DFT results

formula; space group; system; functional; remark; E_vac − E_VBM [eV]
Sb4SeTe5; #8; atomically thin sheet, 2-layer; PBE+D3(BJ); doubtful; 4.9
BeZn2S2Te; #44; (010) slab, film thickness 7.8 Å; PBE; -; 4.9
magnesium oxide (MgO); -; (110)-oriented slab, ca. 14 Å thick; PBE; -; 4.7
magnesium telluride (MgTe); -; (11-20)-oriented slab, t ≈ 9 Å, outermost Te atoms replaced with Se; HSE06; -; 6.7
Al2TeSe; R3m; sheet, 4 layers; LDA; doubtful; 4.9
GaAlNAs; R3m; (11-20) surface, 5.3 Å film; PBEsol; -; 4.8
NbMo2ReS8; #6; atomically thin sheet, 1 monolayer; PBE+D3(BJ); -; 5.6
InAlB2Sb4; #8; (010) slab, film thickness 10.1 Å; r²SCAN; -; 4.6
CuPt-ordered In2PAs; -; (11-20) slab, film thickness 8.4 Å; r²SCAN; -; 5.3
4H-silicon carbide; -; (10-10) slab, 8.0-Å-thick slab passivated with hydrogen; PBEsol; -; 5.0
LiCuClBr; #156; (11-20) slab, film thickness 7.8 Å; r2SCAN+D3(BJ); -; 5.4
Li3AlGa2S6; #5; atomically thin sheet, 1 monolayer; HSE06@PBE; -; 7.7
GaAlN2; P3m1; (11-20) surface, 9.4 Å film; PBE+D3(BJ); -; 5.8
CdBiO2Cl; -; neutral Bi vacancy in a sheet, supercell size: 20 atoms; RPBE+D3; doubtful; 6.0
MgCdI4; -; atomically thin sheet; PBE; -; 6.4
Hg5SeTe4; #8; (010) slab, film thickness 4.6 Å; PBE+D3(BJ); -; 4.8
BaAgAs; #194; (11-20) slab, film thickness 9.0 Å; optB88-vdW; -; 3.5
GaAl2P3; #119; (100) slab, film thickness 3.9 Å; LDA; -; 5.9
ScInAl2O6; #164; (10-10) slab, film thickness 11.2 Å; PBEsol; -; 5.8
Ga6Se3TeS2; -; atomically thin sheet; HSE06; doubtful; 6.4
PbIBr; -; sheet; PBE; -; 6.6
InN; F-43m; (110) surface, 14.3 Å film; rSCAN; -; 5.4
Si2GeSn; #156; (11-20) slab, 6.1-Å-thick slab passivated with hydrogen; LDA; -; 5.0
BiSbSeTe2; R3m; sheet, 2 layers; PBE+D3(BJ); doubtful; 4.8